Calculated properties

Compound & System & Theory & Remark & Bond length O-V [Å] & Shortest hydrogen-bond length from H to its acceptor (accepted from O) [Å] & Height above the adsorbate-free surface's top heavy atom [Å] \\
\hline
hydroxylated α-cristobalite SiO$_2$(101) (single silanols, 4.9 OH/nm²) & O atom (in ClH2NOV; bonded to V; accepting 2 H bonds from O) of the adsorbed product of the step O-VOCl2* + NH3 → O-VOCl(NH2)* + HCl (earlier: VOCl3 binds at O-H and loses Cl as HCl), 0.61 nm⁻² coverage & r2SCAN+rVV10 & the product may have lower forms & 1.60 & 1.83 & 1.3 \\